Compound, System, Functional, Remark, Change in the cell's dipole moment on adsorption (positive if its positive end points outward) [e Å], Work-function shift on adsorption [eV], "Zero-point correction to the adsorption energy, ΔE_ZPE [eV]", Molar entropy of adsorption (harmonic) at 250 °C and 1 bar [J/(mol K)]
bare W(110), "trimethoxy(propyl)silane adsorbed, 1.13 nm² cell", r²SCAN+rVV10, the adsorbed molecule has a nearly broken bond, 0.92, -1.48, 0.00, -264